DFT results

formula & symmetry & theory & average electron effective mass [m₀] \\
\hline
Pb$_7$S$_6$Se & R3m, no. 160 & MS2 & 0.52 \\